formula & system & functional & remark & result \\
\hline
α-cristobalite SiO2(101) with 4.9 single silanols per nm² & band of the O-H stretch of hydrogen-bonded OH bonded to Si (one mode per cell) at the reacting site after the step Ta-O-H* + HfCl4 → Ta-O-HfCl3* + HCl (earlier: TaCl5 binds at O-H and loses Cl as HCl, then H2O replaces the grafted group's Cl with OH, releasing HCl (four times)), 1.6 nm² cell & DFT (PBEsol) & such values missed their lab check in r2SCAN+rVV10; the product may have lower forms & harmonic vibrational frequency 3256 cm-1 \\
uncovered (111) face of rhodium & band of the antisymmetric deformation of CH3 bonded to two Rh (the lower in wavenumber of 2 such; one mode per cell) at the reacting site after the step OMe* → O* + CH3* (earlier: OMe is adsorbed alone), 1.0 nm² supercell & r2SCAN+rVV10 & such values missed their lab check in r2SCAN+rVV10; the product may have lower forms & harmonic vibrational frequency 1253 cm-1; harmonic freq. (deuterated, H → D) 909 cm-1 \\
hydroxylated m-HfO$_{2}$(001) with 7.6 bridging OH/nm² & band of the antisymmetric Hf-O stretch of O bonded to two Hf and Mo (mixed with the skeletal bend at Mo bonded to Cl and five O; skeletal bend at Hf bonded to seven O; one mode per cell) at the reacting site before the step O-H* + O-MoO2Cl* → (O)2MoO2* + HCl (earlier: MoO2Cl2 binds at O-H and loses Cl as HCl), 1.1 nm² supercell & r2SCAN+rVV10 & such values missed their lab check in r2SCAN+rVV10; less sure, as it couples to atoms that were held & harmonic vibrational frequency 656 cm-1; harmonic freq. (deuterated, H → D) 665 cm-1 \\
Si(100)-(2×1)-H phase with all dimers doubly occupied as H–Si–Si–H & band of the antisymmetric Ir-O stretch of O bonded to C and Ir (mixed with the C-C stretch of CH3 bonded to C; one mode per cell) at the reacting site after the step Si-H* + Ir(acac)3 → Si-Ir(acac)2* + Hacac, 1.2 nm² supercell & rev-vdW-DF2 & the product may have lower forms & harmonic vibrational frequency 457 cm-1 \\
uncovered (110) face of molybdenum & band of the W-C stretch of C bonded to three Mo, O and W (one mode per cell) at the reacting site after the step W(CO)6 → W(CO)5* + CO*, 1.1 nm² supercell & r2SCAN+rVV10 & such values missed their lab check in r2SCAN+rVV10; the product may have lower forms & harmonic vibrational frequency 391 cm-1 \\
bare Ru(0001) & band of the C-H stretch of CH bonded to two C and two Ru (one mode per cell) at the reacting site after the step RuCp2 → Ru(C5H5)* + C5H5*, 1.0 nm² cell & r2SCAN+rVV10 & such values missed their lab check in r2SCAN+rVV10; the product may have lower forms & harmonic vibrational frequency 3117 cm-1; anharmonic wavenumber ν̃_anh (Morse approximation) 2984 cm-1; harmonic freq. (deuterated, H → D) 2299 cm-1 \\
Ge(100)-(2×1) surface made up of H–Ge–Ge–OH dimers with all OH groups on one side of the row & band of the Hf-O stretch of OH bonded to Ge and Hf (mixed with the antisymmetric Hf-Cl stretch of Cl bonded to Hf; one mode per cell) at the reacting site after the step O-H* + HfCl4 → O-HfCl3* + HCl, 1.3 nm² supercell & r2SCAN+rVV10 & the product may have lower forms & harmonic vibrational frequency 373 cm-1; harmonic freq. (deuterated, H → D) 366 cm-1 \\
hydroxylated α-Al$_{2}$O$_{3}$(0001) (15.3 bridging OH/nm²) & band of the antisymmetric deformation of CH3 bonded to C (mixed with the scissor of CH2 bonded to C and Ru; C-C stretch of C bonded to three C and Ru; 6 modes per cell) at the reacting site after the step Ru(dmbd)(CO)3 → Ru(dmbd)(CO)2* + CO (dmbd = 2,3-dimethylbutadiene), 1.4 nm² supercell & r2SCAN+rVV10 & such values missed their lab check in r2SCAN+rVV10; the product may have lower forms & ω$_{harm}$ (intensity-weighted mean) 1494 cm-1; harmonic freq. (deuterated, H → D) 1247 cm-1 \\
amorphous InGaZnO$_{4}$ with a surface OH density of 6.9 nm⁻² & band of the O-H stretch of OH bonded to Ga (2 modes per cell) at the reacting site before the step O-H* + O-AlCl2* → (O)2AlCl* + HCl (earlier: AlCl3 monomer binds at O-H and loses Cl as HCl), 1.2 nm² supercell & DFT (PBEsol) & such values missed their lab check in r2SCAN+rVV10; one small patch, and a learned potential made the glass; other bonds also changed, which the equation doesn't show & ω$_{harm}$ (intensity-weighted mean) 3702 cm-1 \\
tetragonal rutile tin(IV) oxide & zinc-hydrogen pair (Zn$_{Sn}$–H$_{i}$), charge -1, C1 symmetry, local vibrational mode: the highest of 2, mainly a stretch of O-H & PBEsol at r2SCAN's lattice & rough, as the stretch pulls hard on its neighbours & harmonic frequency 3165 cm-1 \\
4H-carborundum & boron-fluorine pair (B$_{C}$–F$_{i}$), 4H polytype, charge +1, Cs symmetry, local vibrational mode: the highest of 2, mainly a stretch of F-B & PBEsol at r2SCAN's lattice & may lie within the host's longitudinal optical band & harmonic frequency 1001 cm-1 \\
β-Si$_{3}$N$_{4}$(0001) covered with NH$_{2}$ (6.0 nm⁻²) and NH (6.0 nm⁻²) & band of the symmetric Si-N stretch of NH bonded to two Si (mixed with the rock of CH3 bonded to Si; symmetric Si-C stretch of CH3 bonded to Si; one mode per cell) at the reacting site after the step N-H* + SiMe3Cl → N-SiMe2Cl* + CH4, 1.5 nm² supercell & rev-vdW-DF2 & such values missed their lab check in r2SCAN+rVV10; the product may have lower forms; less sure, as it couples to atoms that were held & harmonic vibrational frequency 707 cm-1 \\
rhombohedral lanthanum aluminium oxide & magnesium-hydrogen pair (Mg$_{Al}$–H$_{i}$), charge -2, C1 symmetry, local vibrational mode: the highest of 3 & RPBE at r2SCAN's lattice & may depend on the cell's size and k-points & harmonic frequency 1822 cm-1 \\